DFT results

AgPbSeF [P4/nmm], neutral H interstitial, 32-atom cell | r2SCAN meta-GGA | largest host-atom relaxation distance 0.519 angstrom
AlAu3Ga2Ti3Zn3 [P-1] | r2SCAN+D3(BJ)-ATM | formation energy -0.39 eV per atom
Mo3Ta4W2 [P-3m1], Ti_Mo defect (8-fold site), 1 of 12 replaced | r2SCAN meta-GGA | density of electronic states g(E) within roughly 0.4 eV on either side of the Fermi level 0.668 states/eV per atom
GeO5Sc2 [C2/c], Va_Sc^{×} defect (site 3 of 3), 48-atom host supercell | OFR2 | theoretical maximum bandgap in the neighbourhood of the Fermi energy 3.382 eV | theoretical highest occupied to lowest unoccupied eigenvalue gap 0.512 eV